Ge₂Si₇Sn₃ (Cm, No. 8), v_Sn⁰ (next to 1 Ge, 1 Si and 2 Sn), 36-atom simulation cell, with respect to the elemental phases by PET-OMAD-S (machine-learned potential) => formation energy E_f 0.84 eV
Ba₂BrInO₃(100) surface (P4/nmm, No. 129), 4.2 Å thick film by N12-SX => theoretical E_g^dir 2.822 eV
Ca₃Ga₉Zn₂ (C2/m, No. 12), Ta_Ca (12-fold site), 1 out of 6 by optB88-vdW (remark: doubtful: it includes the strain energy of another functional's geometry) => energy of substitution 3.50 eV
Ca5Pb3 (P63/mcm) by PET-OMat-S (machine-learned potential) => average volume per atom 33.8 Å³/atom